CaB2O4(I)
functional: r2SCAN
electronic permittivity: 2.73
lowest optical vibration at Γ: 75 cm⁻¹
highest vibration at Γ, with the longitudinal shift: 1604 cm⁻¹

rock-salt AgBr
functional: r2SCAN
electronic permittivity: 5.32
observed: electronic permittivity 4.65 (optical dielectric constant)

rhombohedral Li2Mo3Ir15 (R-3m)
functional: PBEsol
net moment: 0.0 μB per atom

orthorhombic Zn2GaSbN4 (Pna21)
functional: r2SCAN
energy of formation: -0.2 eV per atom

LaBi2O6 (P-31m)
functional: r2SCAN
density: 7.51 g/cm³
energy above competing phases: 101 meV/atom
cohesive energy: 4.54 eV/atom
states at Fermi level: 0.41 per eV per atom

monoclinic Ba3AsBr3 (P2/m)
functional: r²SCAN+rVV10
density: 4.57 g/cm³
cohesive energy: 4.16 eV/atom

monoclinic Hg2CdCl4 (C2/m)
functional: HSE06+D3
volume: 26 Å³ per atom

monoclinic MgH3SCl3 (Pm)
functional: r2SCAN
volume: 16 Å³ per atom